DFT (r2SCAN) gives AlSc2Mg (space group Fm-3m) (remark: without LO-TO splitting) a highest zone-center phonon of 288 cm⁻¹.
PET-OMAD-S (machine-learned potential) gives Si2CSn (space group Pmm2) (at 3 GPa) a volume of 16.9 Å³ per atom.
DFT (PBE) gives Sn8AuPd (space group C222) (+1.6% uniaxial strain along [010]) a density of states within about 0.2 eV of the Fermi level of 0.389 states/eV per atom.
DFT (PBE) predicts that ZnMgO2 (space group Cm) (Cm order with 54% unlike pairs) has an energy relative to the Pmn21 order of -0.474 meV/atom.